First-principles data

Task: estimate the hybrid DFT (HSE06) result for the $\mathrm{Ni_{Cd}}$ defect in wurtzite cadmium selenide (remark: this method missed its lab check).
Answer: only stable charge 0.00 e

Q: What does hybrid DFT (HSE06) give for the $\mathrm{Sb_{Bi}}$ defect in α-bismuth selenide (remark: this method missed its lab check)?
A: The only stable charge is 0.00 e.

Task: estimate the DD-RSH-CAM result for the $\mathrm{Al_{Sb}}$ defect in BiSbTe$_{3}$ (space group P2/m) (ordered phase of the alloy) (remark: a further charge may be stable; this method missed its lab check).
Answer: only stable charge 0.00 e

Q: What does hybrid DFT (HSE06) give for the $\mathrm{Na_{i}}$ defect in antimonselite (antimony selenide) (remark: the carriers may be the host's own; a lower state may be missing; a further charge may be stable; this method missed its lab check)?
A: The only stable charge is 1 e.

Q: What does DD-RSH-CAM give for Er on Al's site in Al4Sb3As (space group P-43m) (an ordered alloy)?
A: The only stable charge is 0.00 e.

Q: What does r2SCAN with HSE06 band edges give for Ba on Sr's site in Aurivillius-phase SrBi2Ta2O9 (space group Cmc21)?
A: The only stable charge is 0.00 e.

Task: estimate the r2SCAN+rVV10 with HSE06 band edges result for As on Sb's site in GaAlSb2 (space group P-4m2) (an ordered alloy).
Answer: only stable charge 0.00 e

Q: What does hybrid DFT (HSE06) give for the $\mathrm{B_{In}}$ defect in ordered In$_{0.25}$Al$_{0.75}$As (space group P-43m) (ordered phase of the alloy)?
A: The only stable charge is 0.00 e.